Computed values

Crystal, Space group, System, Functional, Result
Al4Cu2NiRu, Amm2, "Si_Al defect (site 1 of 2), 1 in every 16 substituted", r2SCAN, substitution energy 0.72 eV
ScPtAgIn, -, "(110) film, about 12 Å thick, with Au for the outermost Ag", r2SCAN, work function 4.23 eV